PtSSe in Cm was studied in HSE06+D3, where its calculated direct band gap equals 0.618 eV.
The (100) face of Be1 Cd2 Se1 Te2 in I-4m2 (10.6 Å film) was studied in r²SCAN, where its calculated direct band gap equals 1.720 eV.
The (010) face of Cd3 S1 Se2 in Cc (19.1 Å film) was studied in HSE06, where its calculated direct band gap equals 1.940 eV.
The (010) face of Br1 H1 O1 Sr1 in C2/m (6.4 Å film) was studied in HSE06, where its calculated direct band gap equals 5.332 eV.
Within HSE06, the (100) face of Cd2 Hg1 Mg2 Te5 in Imm2 (9.2 Å film) is found to have a calculated direct band gap of 2.405 eV.
Experiment gives bulk LiInS2 (Pna21) a band gap of 3.59 eV (298 K). Within HSE06, the (100) face of orthorhombic lithium thioindate (6.9 Å film) is found to have a calculated direct band gap of 2.908 eV.
A 2D sheet of Ca2 Cl2 S1 in R-3m (1 layer) was studied in sX-LDA, where its calculated direct band gap equals 4.993 eV.
Within r2SCAN+D3(BJ), a 2D sheet of CdI2-type silicon disulfide (1 layer) is found to have a calculated direct band gap of 2.422 eV.
The (110) face of Cd1 Se5 Sn4 in I4/m (13.2 Å film) was studied in HSE06, where its calculated direct band gap equals 1.167 eV.
Within r²SCAN, a 2D sheet of Hf1 S8 Ti2 Zr1 in C2/m (2 layers) is found to have a calculated direct band gap of 0.663 eV.
F7 In3 Se1 in P3m1 was studied in r2SCAN+D4, where its calculated direct band gap equals 3.299 eV.
A 2D sheet of Br6 Cd2 Sn1 in C2/m (2 layers) was studied in HISS+SOC, where its calculated direct band gap equals 3.823 eV.